Computed values

## PdF4 (110)/hexagonal Si3N4 (11-20) heterojunction
r2SCAN+rVV10 with HSE06 band edges results
valence offset (film less substrate): 0.79 eV
conduction offset (film less substrate): -2.05 eV

## Fd-3m LiGa(100) on R-3m CuRhO2(01-12)
r2SCAN+rVV10 results
shortest distance across: 1.78 Å
interface dipole: -0.97 eV

## Fm-3m Co(100) on P-3m1 Hf2N2S(01-11)
r2SCAN+rVV10 results
remark: this method failed a lab check: work of separation
work of separation: 2.12 J/m²

## P63/mmc Hf(0001) on P-4m2 Si3Ge(112) [diamond structure (110)]
r2SCAN+rVV10 results
shortest distance across: 2.56 Å
interface dipole: -0.06 eV

## film of amorphous Ti0.8Nb0.2O2.1 on GaN
r2SCAN with hybrid band edges results
remark: a learned potential made the glass; this method failed a lab check: barrier for electrons
electron barrier: 0.697 eV

## film of amorphous Lu0.7Y0.3O1.29N0.14 on GaN
dielectric-dependent PBE0 results
remark: a learned potential made the glass
calculated insulator gap: 4.308 eV

## a-SiO2/largely crystalline HfO2 with a mixed CsO_x–TlO_x layer (50% Cs, 50% Tl)
r2SCAN with HSE06's opening results
remark: a learned potential made the glass
calculated slab gap: 3.529 eV

## largely disordered Au3Ba on amorphous ZrO2 with 7 O/nm² between them
r²SCAN results
remark: a learned potential made the glass; this method failed its lab check
effective work function: 5.566 eV

## Au(111) on Ta2Si(101) (CuAl2 structure)
r2SCAN+rVV10 results
work of separation: 3.23 J/m²
work of adhesion (at most twice the metal's surface energy): 2.45 J/m²
contact angle: 0 degrees
spacing: 1.95 Å

## Fm-3m TaC(100) on P-3m1 Mg3Nb6O11(01-12)
r2SCAN+rVV10 results
remark: this method failed a lab check: work of separation
work of separation: 2.11 J/m²

## CaSb2O6 (10-11)/SrWO4 (101) heterojunction
r2SCAN+rVV10 with HSE06 band edges results
valence offset (film less substrate): -0.78 eV
conduction offset (film less substrate): -1.93 eV

## Er3Si5/Si (110) contact, with interfacial O
r²SCAN results
interface energy: -1.01 J/m²